Computed values

formula; symmetry; system; theory; distance from Au to O (the nearest O among the neighbors of Au and of its starting site) [Å]; stretching force constant between Au and O (the nearest O among the neighbors of Au and of its starting site) [eV/Å²]; distance from Au to O (the 2nd nearest O among the neighbors of Au and of its starting site) [Å]; stretching force constant between Au and O (the 2nd nearest O among the neighbors of Au and of its starting site) [eV/Å²]; distance from Au to O (the 3rd nearest O among the neighbors of Au and of its starting site) [Å]; stretching force constant between Au and O (the 3rd nearest O among the neighbors of Au and of its starting site) [eV/Å²]
monoclinic hafnium dioxide; P21/c; Au on the Hf site, charge -3, Au relaxed off the site, like an interstitial beside a vacancy; HSE06 hybrid DFT; 1.98; 16.8; 2.00; 15.5; 2.60; 0.4